Calculated properties

alpha-Ti / SCAN / density of states within about 0.2 eV of the Fermi level 0.916 states/eV per atom / mean Fermi velocity 3.024 10⁵ m/s
LiGaAs (space group No. 194) / DFT (PBE) (remark: doubtful) / density of states within about 0.2 eV of the Fermi level 0.180 states/eV per atom
NbSiC2 (space group P3m1) / DFT (PBEsol) (remark: doubtful: the average over energy may be far from the value at the Fermi level itself, and can even change the other way) / density of states within about 0.2 eV of the Fermi level 0.592 states/eV per atom
Al2NP (space group No. 166) / DFT (PBE) / density of states within about 0.2 eV of the Fermi level 0.202 states/eV per atom / mean Fermi velocity 8.250 10⁵ m/s / shear modulus (Hill average) 44.36 GPa / Young's modulus (Hill average) 120.4 GPa / elastic constant C11 185.4 GPa / elastic constant C12 120.8 GPa
L21-TiNi2Al / DFT (LDA) / density of states within about 0.2 eV of the Fermi level 0.856 states/eV per atom / mean Fermi velocity 3.085 10⁵ m/s
TiNbMoC2 (space group R3m) / DFT (r2SCAN) / density of states within about 0.2 eV of the Fermi level 0.324 states/eV per atom / shear modulus (Hill average) 139.9 GPa / Young's modulus (Hill average) 351.5 GPa / elastic constant C11 469.1 GPa / elastic constant C12 100.5 GPa / elastic constant C13 144.0 GPa
CsCl-type ScRu / DFT (r2SCAN) / density of states within about 0.2 eV of the Fermi level 0.804 states/eV per atom / mean Fermi velocity 5.849 10⁵ m/s
Ti2AlC MAX phase (space group P63/mmc) / DFT (PBEsol) / density of states within about 0.2 eV of the Fermi level 0.333 states/eV per atom
Nb2Zr2CN (space group No. 99), on the lattice of Nb2W2CN / RPBE / density of states within about 0.2 eV of the Fermi level 0.712 states/eV per atom
fcc Hf / DFT (LDA) / density of states within about 0.2 eV of the Fermi level 1.381 states/eV per atom / mean Fermi velocity 5.038 10⁵ m/s
HfNb2CN2 (space group No. 164) / DFT (r2SCAN) / density of states within about 0.2 eV of the Fermi level 0.355 states/eV per atom / shear modulus (Hill average) 167.9 GPa / Young's modulus (Hill average) 419.3 GPa / elastic constant C11 484.4 GPa / elastic constant C12 134.7 GPa / elastic constant C13 200.4 GPa
full-Heusler ScPd2Sn / DFT (r2SCAN) / density of states within about 0.2 eV of the Fermi level 0.452 states/eV per atom / mean Fermi velocity 5.298 10⁵ m/s
TiW7 (space group Im-3m) / rVV10 (remark: doubtful) / density of states within about 0.2 eV of the Fermi level 0.400 states/eV per atom
rock-salt LuS / DFT (PBEsol) / density of states within about 0.2 eV of the Fermi level 0.406 states/eV per atom / mean Fermi velocity 9.551 10⁵ m/s / Drude plasma energy (mean over directions) 7.430 eV / resistivity times mean free path, ρλ (mean over directions) 9.086 10⁻¹⁶ Ω m²
PtAl (space group I41/amd), on the lattice of PtCu / PBE+SOC / density of states within about 0.2 eV of the Fermi level 0.235 states/eV per atom / mean Fermi velocity 8.447 10⁵ m/s
Hf2CN (space group No. 166) / optB88-vdW / density of states within about 0.2 eV of the Fermi level 0.231 states/eV per atom / mean Fermi velocity 8.868 10⁵ m/s